Calculated properties

Crystal  Space group  Functional  Remark  Energy of mixing from In2PO5 and Al2PO5 in the P-1 structure [meV/atom]
AlIn<sub>3</sub>P<sub>2</sub>O<sub>10</sub>  #1  DFT-PBEsol  doubtful: the cell and its end members may not have kept one structure  25.43